Within r2SCAN ΔSCF on r2SCAN+rVV10 geometries, an F atom (bonded to B) of intact adsorbed BF3 on aminated monoclinic HfO2(001), with 3.8 bridging NH2 and 3.8 bridging OH per nm² (coverage 0.95 per nm²) (remark: its lab check passed, but had no case like this; the surface is metastable, as it has a lower form) is found to have a binding energy Eb of the fluorine 1s level with respect to the vacuum level of the surface without adsorbates (calibrated to one measured line) of 690.46 eV.